Calculations on polar orthorhombic (Pca21) HfO2 with La on 6.25% of the cation sites, Y on 6.25% of the cation sites and compensating vacancies on 3.12% of the O sites (stress-free, one quasi-random Hf28La2Y2O62 cell, uniform polarization reversal through the tetragonal structure) with r²SCAN+rVV10 (remark: not checked against measurements; includes an atom's hop to another site; the tetragonal structure is distorted) yield a ferroelectric switching energy barrier of 25.9 meV per formula unit, an energy difference between the reversed and initial states at fixed dopant positions of 2.2 meV per formula unit and a ½ΔP on switching, c-axis component of 37.5 μC cm⁻².
Calculations on Zn-Ta co-doped wurtzite GaN with 33.3% Zn and 16.7% Ta on the cation sites (σ = 0, Ga24Zn16Ta8N48 SQS (one configuration), lowest path found for P reversal of 48 f.u., no constraint on the path) with LDA (remark: not checked against measurements) yield a ferroelectric switching energy barrier of 58.6 meV per formula unit.
Calculations on wurtzite-structure GaN with 37.5% of its cation sites occupied by Sc (zero stress, single Ga30Sc18N48 SQS, homogeneous polarization switching via the nonpolar h-BN-like phase) with HSE06 on r²SCAN+rVV10 geometries (remark: not checked against measurements) yield a ferroelectric switching energy barrier of 176.1 meV per formula unit.
With r²SCAN+rVV10, we obtain for the polar Pca2₁ phase of HfO2 with 12.5 cat.% La and 6.25 cat.% W (σ = 0, Hf26La4W2O64 SQS (one configuration), lowest path found for P reversal of 32 f.u., no constraint on the path) (remark: not checked against measurements; the saddle is unconfirmed; may be too low) a ferroelectric switching energy barrier of 23.2 meV per formula unit.
With HSE06 on r²SCAN+rVV10 geometries, we obtain for polar orthorhombic (Pca21) HfO2 with Ti on 6.25% of the cation sites ((001)-oriented film at -1% epitaxial strain, biaxial, one Hf30Ti2O64 special quasirandom structure, uniform switching in which polar layers become spacers and vice versa) (remark: not checked against measurements) a ferroelectric switching energy barrier of 77.4 meV per formula unit.
Calculations on wurtzite-structure AlN with 16.7% of its cation sites occupied by La ((0001) film, biaxial strain ε = -2%, one Al40La8N48 quasirandom cell, lowest-lying unconstrained +P to −P path found, 48 f.u.) with r²SCAN+rVV10 (remark: not checked against measurements) yield a ferroelectric switching energy barrier of 42.1 meV per formula unit.
Calculations on the polar Pca2₁ phase of Hf0.5Zr0.5O2 with 6.25 cat.% Y and 6.25 cat.% Ta (zero stress, one Hf14Zr14Y2Ta2O64 SQS supercell, coherent switching, oxygen moving across the cation planes, Pbcm pathway) with GGA-PBEsol (remark: not checked against measurements) yield a ferroelectric switching energy barrier of 146.7 meV per formula unit, an energy difference between the reversed and initial states at fixed dopant positions of 0.2 meV per formula unit and a ½ΔP on switching, c-axis component of 67.1 μC cm⁻².
Calculations on the polar Pca2₁ phase of ZrO2 with 12.5 cat.% Y and 12.5 cat.% Ta (zero external stress, one special quasi-random Zr24Y4Ta4O64 cell, domain-wall-free switching with interchange of the spacer and polar layers) with r²SCAN (remark: not checked against measurements; another path to the same state is lower) yield a ferroelectric switching energy barrier of 49.8 meV per formula unit.